| crystal | space group | case | theory | remark | result |
|---|---|---|---|---|---|
| 4H-SiC | P63mc | Ir on Si's site, on the hexagonal site of Si, net spin 2 μB at charge -1 and 3 μB at charge -2 | DD-r2SCAN | such values missed their lab check | relaxation energy in charge state -1, from the equilibrium geometry of charge state -2 0.29 eV; S (q = -1, from the q = -2 geometry) 3.6; accepting-mode phonon energy ħΩ for charge state -1, along the -1/-2 configuration coordinate 70 meV; relaxation energy in charge state -2, from the equilibrium geometry of charge state -1 0.29 eV; S (q = -2, from the q = -1 geometry) 3.6; accepting-mode phonon energy ħΩ for charge state -2, along the -1/-2 configuration coordinate 71 meV |
| InGaZnO$_4$ | P2/m, No. 10 | magnesium–vacancy complex (Mg$_{Zn}$–V$_{O}$), cation-ordered cell, O site with 3 In + 1 Zn neighbours and average bond length 2.12 Å, M = 0 μB at charge +2, M = 1 μB at charge +1 | DD-r2SCAN | one charge is never the lowest (negative U); the pair isn't bound at some charges; such values missed their lab check | relaxation energy in charge state +2, from the equilibrium geometry of charge state +1 1.10 eV; S (q = +2, from the q = +1 geometry) 46; accepting-mode phonon energy ħΩ for charge state +2, along the +2/+1 configuration coordinate 20 meV; accepting-mode phonon energy ħΩ for charge state +1, along the +2/+1 configuration coordinate 19 meV; FWHM at 0 K of the luminescence from hole capture by a centre of charge +1 0.44 eV |
| alpha-quartz SiO$_2$ | - | silver interstitial, overall spin moment 0 μB when the defect charge is +1, 1 μB when it is 0 | DD-r2SCAN | one charge is never the lowest (negative U); such values missed their lab check | relaxation energy in charge state +1, from the equilibrium geometry of charge state 0 2.64 eV; relaxation energy in charge state 0, from the equilibrium geometry of charge state +1 1.39 eV |
| m-HfO$_2$ | - | nitrogen–hydrogen complex (N$_{O}$–H$_{i}$), O site surrounded by 3 Hf atoms averaging 2.08 Å away, m$_{tot}$(q = +1) = 1 μB, m$_{tot}$(q = 0) = 0 μB | DD-r2SCAN | one charge is never the lowest (negative U); such values missed their lab check | relaxation energy in charge state +1, from the equilibrium geometry of charge state 0 1.24 eV; S (q = +1, from the q = 0 geometry) 35; accepting-mode phonon energy ħΩ for charge state +1, along the +1/0 configuration coordinate 31 meV; relaxation energy in charge state 0, from the equilibrium geometry of charge state +1 1.43 eV; S (q = 0, from the q = +1 geometry) 36; accepting-mode phonon energy ħΩ for charge state 0, along the +1/0 configuration coordinate 36 meV |
| wurtzite GaN | - | nitrogen antisite on the gallium site, spin magnetic moments of 0 and 1 μB in charge states 0 and -1, respectively, metastable in charge state 0 | HISS | such values missed their lab check | relaxation energy in charge state 0, from the equilibrium geometry of charge state -1 0.99 eV; S (q = 0, from the q = -1 geometry) 24; accepting-mode phonon energy ħΩ for charge state 0, along the 0/-1 configuration coordinate 37 meV; relaxation energy in charge state -1, from the equilibrium geometry of charge state 0 0.79 eV; S (q = -1, from the q = 0 geometry) 22; accepting-mode phonon energy ħΩ for charge state -1, along the 0/-1 configuration coordinate 31 meV |
| beta-Si$_3$N$_4$ | P6$_3$/m, No. 176 | nitrogen interstitial, overall spin moment 0 μB when the defect charge is +1, 1 μB when it is 0 | HISS | such values missed their lab check | relaxation energy in charge state +1, from the equilibrium geometry of charge state 0 1.14 eV; S (q = +1, from the q = 0 geometry) 13; accepting-mode phonon energy ħΩ for charge state +1, along the +1/0 configuration coordinate 84 meV; relaxation energy in charge state 0, from the equilibrium geometry of charge state +1 1.22 eV; S (q = 0, from the q = +1 geometry) 13; accepting-mode phonon energy ħΩ for charge state 0, along the +1/0 configuration coordinate 87 meV |
| diamond cubic Si | - | substitutional platinum impurity, overall spin moment 0 μB when the defect charge is +2, 1 μB when it is +1 | HSE06 hybrid DFT | such values missed their lab check | relaxation energy in charge state +2, from the equilibrium geometry of charge state +1 0.13 eV; S (q = +2, from the q = +1 geometry) 8.1; accepting-mode phonon energy ħΩ for charge state +2, along the +2/+1 configuration coordinate 16 meV; relaxation energy in charge state +1, from the equilibrium geometry of charge state +2 0.14 eV; S (q = +1, from the q = +2 geometry) 8.7; accepting-mode phonon energy ħΩ for charge state +1, along the +2/+1 configuration coordinate 16 meV |
| monoclinic ZrO$_2$ | - | zirconium-site ruthenium, spin magnetic moments of 1 and 0 μB in charge states -3 and -4, respectively, metastable in charge state -4 | HSE06 hybrid DFT | one charge is never the lowest (negative U); it has rearranged away from the named sites; such values missed their lab check | relaxation energy in charge state -3, from the equilibrium geometry of charge state -4 0.90 eV; S (q = -3, from the q = -4 geometry) 33; accepting-mode phonon energy ħΩ for charge state -3, along the -3/-4 configuration coordinate 21 meV; relaxation energy in charge state -4, from the equilibrium geometry of charge state -3 0.93 eV; S (q = -4, from the q = -3 geometry) 30; accepting-mode phonon energy ħΩ for charge state -4, along the -3/-4 configuration coordinate 25 meV |